Computed values

crystal  system  theory  remark  result
short-circuited SrMoO3/PbZr0.5Ti0.5O3/SrMoO3 (001) capacitor with a tetragonal P4mm film and SrO-terminated electrodes  17 cation planes thick, ending in (Zr,Ti)O2, ordered alloy, cubic perovskite SrMoO3 strained to fit the film, abrupt single-domain model, at the interface that the polarization points toward  r2SCAN+rVV10  not checked against measurements  surface density of contacts between the film's O and the electrode's Sr 25.2 per nm²; d_min(O_film–Sr_electrode) 3.09 Å; mean interfacial bond length between film O and electrode Sr 3.09 Å; surface density of contacts between the film's Ti and the electrode's Sr 12.6 per nm²; d_min(Ti_film–Sr_electrode) 3.55 Å; mean interfacial bond length between film Ti and electrode Sr 3.55 Å
Sn-doped antipolar orthorhombic Pbca HfO2 with 18.8% of the cation sites occupied by Sn  stress-free, Hf26Sn6O64 SQS supercell, one configuration  HSE06 on r2SCAN+rVV10 geometries  not checked against measurements  ΔE relative to the polar Pca2_1 phase -2.8 meV per formula unit
amorphous Ga2O3 (a-Ga2O3)  O atom (bonded to 3 Ga at 1.82 to 2.00 Å), sample 2, generated by quenching, no defect introduced  DFT-r2SCAN  such values missed their lab check; a learned potential made the glass  ¹⁷O QCC (C_Q) 5.92 MHz; asymmetry ηQ of the quadrupole coupling tensor 0.21
CoSi2(111) (bare, Si-Co-Si termination)  surface Si atom (bonded to 3 Co and 2 Si, and to O of the adsorbate; 0.1 Å below the adsorbate-free surface's top heavy atom) beside intact adsorbed W(CO)6, adsorbed at an areal density of 0.91/nm²  PBEsol ΔSCF on r2SCAN+rVV10 geometries  its lab check passed, but had no case like this; partly dissociated, with a bond stretched by over 18%; at best metastable, as a reacted form is lower  binding energy Eb of the silicon 2p3/2 level with respect to the Fermi energy after calibration to one experimental line 99.80 eV; EB(Si 2p3/2) − EB(substrate Si 2p3/2) 0.23 eV